DFT results

formula, case, theory, remark, E_upright/heaped − E_flat [eV]
6-atom Mn cluster on the clean buckled-dimer Si(100)-p(2×2) surface, prior to any reaction with the substrate, r²SCAN+rVV10, this method missed its lab check; an atom lies within the surface; the program warned about an electronic state; the flat form isn't level, 0.92